methylated amorphous SiO2 (a model of SiOCH), with 2.8 Si-CH3 and 1.4 OH per nm², RuO4 adsorbed on a full inhibitor layer of butyltrihydroxysilane (bound by Si(nBu)(OH)3 → SiC4H11O3* + H*; 2.8 per nm²), less one molecule per cell,, 1.45 nm² cell by transition-state theory on HSE06-D3(BJ)//r²SCAN+rVV10 (remark: not checked against measurements; one patch of a glass that a learned potential made; the slab may have a lower form; with estimated vibrations) → Arrhenius activation energy for molecular desorption (250 °C) 0.71 eV, log10 of the first-order rate constant for molecular desorption in s⁻¹ at 150 °C 6.9, log10 of the first-order rate constant for molecular desorption in s⁻¹ at 250 °C 8.6, log10 of the first-order rate constant for molecular desorption in s⁻¹ at 350 °C 9.7